Simulation summary

AgC2Rb (space group P4/mmm), N substituting for C, 1 out of 16
functional: mBEEF
remark: doubtful: it includes the strain energy of another functional's geometry
energy of substitution: -0.39 eV

MgSnZn (space group Cmc21), In substituting for Zn, 1 out of 8
functional: GGA-PBEsol
remark: doubtful: it relaxed to a cell whose proportions differ from the given one's by over 8%
energy of substitution: 0.39 eV

TaSi2 (space group P3212), Cu substituting for Ta, 1 in 9
functional: SevenNet-0 (machine-learned potential)
energy of substitution: 2.58 eV

CuPS3 (space group P42/mnm), Sb substituting for P, 1 out of 8
functional: r²SCAN+SOC
remark: doubtful: it includes the strain energy of another functional's geometry
energy of substitution: 0.95 eV

GaIr6Ru (space group P4/mmm), Hg substituting for Ga, 1 out of 4
functional: SCAN+rVV10
remark: doubtful: it includes the strain energy of another functional's geometry
energy of substitution: 2.97 eV

LaNiO4Sr (space group Cmcm), Ti substituting for La, 1 out of 4
functional: BLYP
remark: doubtful: it includes the strain energy of another functional's geometry
energy of substitution: 0.73 eV

TeZr7 (space group Fm-3m), P substituting for Te, 1 out of 4
functional: r²SCAN+SOC
remark: doubtful: it includes the strain energy of another functional's geometry
energy of substitution: 0.18 eV

NTiZr3 (space group R-3m), Se substituting for N, 1 out of 7
functional: LDA
remark: doubtful: it includes the strain energy of another functional's geometry
energy of substitution: 4.05 eV

ilmenite-type MgGeO3 (space group R-3), Pt substituting for Mg, 1 in 8
functional: GGA-PBEsol
energy of substitution: 7.89 eV

Cl4H2O2Rb2Se (space group Cmc21), N substituting for O (3-fold site), 1 out of 8
functional: r²SCAN
remark: doubtful: the cell's symmetry or starting geometry may have kept it from a lower structure
energy of substitution: 4.86 eV

tetragonal lead titanate, Sr substituting for Ti, 1 out of 8
functional: HSE06
remark: doubtful: it includes the strain energy of another functional's geometry
energy of substitution: 6.61 eV

δ-Sb2Te, Lu substituting for Sb (site 1 of 3), 1 out of 24
functional: r²SCAN-L
remark: doubtful: it includes the strain energy of another functional's geometry
energy of substitution: -1.27 eV

Mo3O8Zn2 (space group P63mc), Sn substituting for Zn (4-fold site), 1 out of 4
functional: r²SCAN
remark: doubtful: this method may have relaxed the cell to another structure than the given one
energy of substitution: 2.56 eV

Au2Cu3 (space group P4/m), Pt substituting for Au, 1 out of 12
functional: HSE06
energy of substitution: -0.51 eV

Zr4AuSnC2 (space group P-6m2), Pd substituting for Au, 1 in 4
functional: r²SCAN+SOC
remark: doubtful: it includes the strain energy of another functional's geometry
energy of substitution: 0.20 eV

AsSbTe3 (space group Pnma), Cl substituting for Te (next to 1 As and 2 Sb), 1 out of 24
functional: SevenNet-0+D3(BJ) (machine-learned potential)
energy of substitution: -0.93 eV